DFT results

At the r²SCAN level, Sn2Si3Ge3 (Cm) shows a mh* (harmonic average over directions) of 0.103 m_0, a highest phonon frequency at q = 0 for the cell used in the calculation of 462.9 cm^-1 and a formation energy referenced to the Cm phases of SnSi3 and SnGe3 of -6.433 meV atom⁻¹.